- tetragonal MgMnAl2 (No. 129): DFT-r2SCAN bulk modulus K 80 GPa
- orthorhombic SrIrO4 (No. 62): DFT-r2SCAN Wulff-shape surface energy Σγ_hkl A_hkl/ΣA_hkl 0.59 J/m², relative area of the most exposed facet family in the Wulff construction 41 %, Wulff shape flatness 1.2, elongation of the equilibrium morphology 1.14, sphericity of the Wulff shape 0.91, E_form (5 nm NP) -1.510 eV/atom
- Cu6Hg3Sb4S12 (R3): NEVPT2 E(⁴T_1(F)) of Co²⁺ 0.79 eV, d–d excitation energy to the ⁴T_1(P) state of Co(II) 2.34 eV
- cubic Ta4Co2C (No. 227), (111) surface plane: DFT-r2SCAN surface energy per unit area 2.90 J/m²